derived from HSE06, and from the study of a defect (r2SCAN, against HSE06's band edges) run on RaSi3O7 [P21, monoclinic], H at an interstitial site (H(i)) finished: formation energy of H⁺ with the Fermi level at the H donor level = 1.95 eV
r2SCAN+rVV10 run on Mg2ZnO3 [P21/m, monoclinic] finished: ΔEf = -2.55 eV per atom